Simulation summary

compound; system; method; remark; C_Q (e²qQ/h) of ⁷¹Ga [MHz]
InGaZnO₄ (amorphous, quench rate = 270 K/ps); "Ga atom (bonded to 5 O; 3.22 Å from the defect) at interstitial H (charge -1; as a hydroxyl; nearest metals Ga at 2.4 Å, In at 2.6 Å, In at 2.6 Å, Zn at 3.0 Å and Ga at 3.2 Å)"; LAK on r2SCAN geometries; "such values missed their lab check; a learned potential made the glass; it may ionize in a larger cell; metals trap two of the electrons, and in HSE06 such forms are almost never as stable as charge +1; includes a lasting rearrangement of the glass"; -14.0
a-Ga₂O₃; Ga atom (bonded to 5 O at 1.85 to 2.03 Å), pristine structure from quench run 3; LAK on r2SCAN geometries; "such values missed their lab check; a learned potential made the glass"; -19.9